DFT results

formula, functional, remark, thermochemical threshold energy at 0 K [eV]
the gas-phase dissociative electron attachment e⁻ + RhCl3 → RhCl2 + Cl⁻, PBE0-D3(BJ)//ωB97X-D3(BJ), not checked against measurements; a ground state's spin is unsure, -1.52
gas-phase dissociative electron attachment e⁻ + Mo(NtBu)F → MoF + NtBu⁻, B2GP-PLYP-D3(BJ)//ωB97X-D3(BJ), not checked against measurements, 4.89
electron-impact cracking of SiFClI gas to SiFI⁺ + Cl + 2e⁻, r²SCAN-D4//ωB97X-D3(BJ), not checked against measurements, 12.35
electron-induced heterolytic cleavage TiHCl → TiCl⁺ + H⁻ in the gas phase, CCSD(T)//ωB97X-D3(BJ), not checked against measurements, 9.17